Simulation summary

Q: What does r2SCAN+rVV10 give for the reaction NH3 → NH2* + H* (dissociative adsorption) on bare GaN(10-10) (0.99 nm² cell)?
A: The q_Bader of the reacting Ga atom at the TS is 1.68 e and the q_Bader of the reacting H atom at the TS is 0.51 e.

Q: What does r2SCAN+rVV10 give for the reaction NH3(g) + CH3* → NH2* + CH4(g) (exchange with a surface group; the molecule's H atom bonds to the surface group's C atom, and the rest of the molecule stays on the surface) at a surface Ga atom on otherwise clean GaN(10-10), with one Mg atom in the nearest like top site that isn't bonded to the site (a neighbouring N bears H, 1.32 nm² cell)?
A: The q_Bader of the reacting Ga atom at the TS is 1.66 e, the q_Bader of the reacting C atom at the TS is -0.44 e, the q_Bader of the reacting N atom at the TS is -1.26 e and the q_Bader of the reacting H atom at the TS is 0.34 e.